Simulation summary

With Meep, on r²SCAN+U with the gap of HSE06, we obtain for triclinic K5NaNi5(P2O7)4 (P1) a wire-grid extinction ratio at 193 nm of 2.1 dB and a wire-grid transmittance at 193 nm of 83 %.
With DFT-r2SCAN, we obtain for the (001) surface of ScInS3 (I41/amd) an ionization energy of 6.1 eV.
Calculations on orthorhombic BaLaCuS3 (Pnma) with DFT-HSE06 yield a computed band gap of 1.9 eV.
With r²SCAN+rVV10, we obtain for tetragonal CuCd2InSe4 (I-42m) a bulk modulus of 59 GPa.
With DFT-r2SCAN, we obtain for orthorhombic Ti3GeO8 (Cmmm) an energy of formation of -2.9 eV/atom.
Calculations on monoclinic Li2PdO3 (C2/m) with harmonic phonons in HSE06 (as a correction to r²SCAN's) yield a mean phonon frequency by HSE06 of 385 cm⁻¹, a zero-point energy by HSE06 of 71.6 meV per atom, a lowest phonon among the waves that double the cell (negative if imaginary) by HSE06 of 69 cm⁻¹, a top of the phonon spectrum by HSE06 of 676 cm⁻¹, a root-mean-square displacement of Li along one axis at 0 K by HSE06 of 0.0912 Å and a mean force constant of Li by HSE06 of 46.4 N/m.
With r²SCAN+U, we obtain for triclinic MgMnF5 (P-1) a density of 3.33 g/cm³ and an energy above competing phases of 34 meV/atom.
Calculations on rhombohedral TlPb (R-3m) with DFT-r2SCAN yield a net moment of 0.0 μB/atom.